- YBiCl₆ (space group C2, no. 5), Se_Cl defect (site 2 of 3), substituted fraction x = 1/24: HSE06+D3(BJ) theoretical max. energy gap near EF 2.564 eV, theoretical energy gap between occupied and unoccupied states 1.934 eV, total spin magnetic moment of the cell 1 Bohr magnetons, max. atomic spin moment ms 0.555 Bohr magnetons
- YCoGa (space group P6̄2m, no. 189): SevenNet-0 (machine-learned potential) (remark: without LO-TO splitting) highest optical phonon frequency at Γ 196 cm-1
- NaCN (space group Pnma, no. 62): PBEsol electron effective mass 1.89 m_e
- ordered In₀.₂₅Al₀.₇₅P₀.₇₅As₀.₂₅ (space group P1, no. 1), Sn_Al defect (site 2 of 3), substituted fraction x = 1/12: r2SCAN lattice parameter along the a axis 3.999 angstrom, b-axis lattice constant 6.945 angstrom, unit-cell edge length c 6.909 angstrom, avg. dopant–NN distance (4 neighbors) 2.587 angstrom, lattice volume change on a per-atom basis 1.404 %